First-principles data

adsorbed NH3 on the (0001) surface of ruthenium, 1.02 nm² cell
functional: optB88-vdW//rev-vdW-DF2
average adsorption energy per adsorbate at a coverage of 1.0 nm⁻² (negative if bound): -1.17 eV
average adsorption energy per adsorbate at a coverage of 2.0 nm⁻² (negative if bound): -1.09 eV
average adsorption energy per adsorbate at a coverage of 2.9 nm⁻² (negative if bound): -1.03 eV
average adsorption energy per adsorbate at a coverage of 3.9 nm⁻² (negative if bound): -0.97 eV
average adsorption energy per adsorbate at a coverage of 4.9 nm⁻² (negative if bound): -0.85 eV
average adsorption energy per adsorbate at a coverage of 5.9 nm⁻² (negative if bound): -0.78 eV

an adlayer of AlCl on Rh(211), 1.07 nm² cell
functional: optB88-vdW//rev-vdW-DF2
remark: not checked against measurements; at best metastable in rev-vdW-DF2
average adsorption energy per adsorbate at a coverage of 5.6 nm⁻² (negative if bound): -3.76 eV
average adsorption energy per adsorbate at a coverage of 14.1 nm⁻² (negative if bound): -2.91 eV

adsorbed NO on the (321) surface of molybdenum, 1.11 nm² cell
functional: RPBE//rev-vdW-DF2
remark: lies above a mixture of thinner and denser layers in rev-vdW-DF2
average adsorption energy per adsorbate at a coverage of 6.3 nm⁻² (negative if bound): -2.72 eV
average adsorption energy per adsorbate at a coverage of 12.6 nm⁻² (negative if bound): -2.25 eV

CH3-covered Si-terminated (10-11) surface of hexagonal MoSi2, 1.07 nm² cell
functional: r2SCAN+rVV10//rev-vdW-DF2
remark: not checked against measurements; the surface itself rearranges; at best metastable in rev-vdW-DF2; may be far too high, as forms that rebuild the surface were set aside
average adsorption energy per adsorbate at a coverage of 13.1 nm⁻² (negative if bound): -1.51 eV